First-principles data

Within r2SCAN, Ti5SiSb2 (I4/mcm) is found to have a magnetization M of 0.00 μB/atom.
Within r²SCAN, from the Fermi surface, LaNi2Sn2 (P4/nmm) is found to have a mean free-carrier plasma frequency ωpl of 4.31 eV.
Within r²SCAN+U, F4Li2Mn (Cmmm) is found to have a volume of 11.1 Å3/atom.
Within r2SCAN, Re2Al3 (P-3m1) (no spin) is found to have a volume of 16.7 Å3/atom.